At the DFT-r2SCAN level, Li-substituted CdTe (F-43m, 1.56% Li occupancy on the Cd site, 2.3×10²⁰ cm⁻³) (periodically repeated neutral impurities, r2SCAN+rVV10 lattice of the pure host) (remark: not checked against measurements) shows a Δ(E_VBM − E_F) on switching on spin-orbit coupling for the pristine host in the rigid-band approximation (RBA) at the same p-type carrier density of 0.075 eV. According to r2SCAN on r2SCAN+rVV10 geometries, 2H-WS₂:N (P63/mmc, [N] = 3.7×10²⁰ cm⁻³, 1% of S sites) (layered crystal in bulk form, ordered neutral dopants, lattice vectors from the r2SCAN+rVV10-relaxed undoped crystal) (remark: not checked against measurements) has a Δ(E_VBM − E_F) on switching on spin-orbit coupling for the pristine host in the rigid-band approximation (RBA) at the same p-type carrier density of -0.001 eV. At the DFT-r2SCAN level, heavily zinc-doped InAlP₂ (P-4m2) with 12.5% aluminum-site substitution (1.4×10²¹ cm⁻³) (ordered alloy, neutral dopants in a periodic supercell, undoped r2SCAN lattice parameters) (remark: not checked against measurements) shows a Δ(E_VBM − E_F) on switching on spin-orbit coupling for the pristine host in the rigid-band approximation (RBA) at the same p-type carrier density of 0.026 eV. According to DFT-r2SCAN, MgZnO2 (Pmc21) with Al on 6.25% of the Zn sites (1.3×10²¹ cm⁻³) (ordered alloy, periodic array of neutral dopants, at the undoped r2SCAN lattice) (remark: not checked against measurements) has a difference in Fermi level depth in the conduction band (with SOC minus without, undoped host, rigid bands, equal electron count) of 0.000 eV.